DFT results

* InB3N3P [Pmm2]: PBE+D3(BJ) crystal density 3.732 g/cm³, ⟨d_NN⟩ 1.580 angstrom, cell length a 2.849 angstrom, cell length b 6.469 angstrom, c-axis length 5.317 angstrom, mean distance d_avg of the 3 nearest atoms from the In site 1.965 angstrom
* antiperovskite GaFe₃C, antiferromagnetic order between adjacent (111) planes: DFT (PBE) (remark: doubtful) crystal density 7.505 g/cm³
* bulk Janus 3R-MoSSe: PBE+D3(BJ) crystal density 6.258 g/cm³, ⟨d_NN⟩ 2.444 angstrom, cell length a 3.216 angstrom, c-axis length 18.39 angstrom, mean distance d_avg of the 6 nearest atoms from the Mo site 2.464 angstrom
* SnZrGe₂O₈ [No. 10]: DFT (PBEsol) crystal density 6.099 g/cm³, ⟨d_NN⟩ 1.935 angstrom, cell length a 4.637 angstrom, cell length b 3.061 angstrom, c-axis length 9.271 angstrom, β (conventional cell) 91.08 degrees
* Ni₂CoMn [No. 47]: DFT (PBE) crystal density 8.544 g/cm³, ⟨d_NN⟩ 2.479 angstrom, cell length a 2.512 angstrom, cell length b 3.556 angstrom, c-axis length 5.031 angstrom, mean distance d_avg of the 12 nearest atoms from the Ni site 2.514 angstrom
* NbGaC₂ [No. 186]: DFT (PBEsol) crystal density 5.906 g/cm³, ⟨d_NN⟩ 2.023 angstrom, cell length a 3.437 angstrom, c-axis length 10.26 angstrom, mean distance d_avg of the 4 nearest atoms from the Nb site 2.042 angstrom
* Pb₂PtLi₆ [No. 189]: DFT (PBEsol) crystal density 6.686 g/cm³, ⟨d_NN⟩ 2.704 angstrom, cell length a 7.751 angstrom, c-axis length 3.108 angstrom, mean distance d_avg of the 11 nearest atoms from the Pt site 2.724 angstrom
* ZrTiS4 [Cmmm]: DFT (PBE) crystal density 3.418 g/cm³, ⟨d_NN⟩ 2.458 angstrom, cell length a 8.494 angstrom, cell length b 8.551 angstrom, c-axis length 3.576 angstrom, mean distance d_avg of the 3 nearest atoms from the S site 2.497 angstrom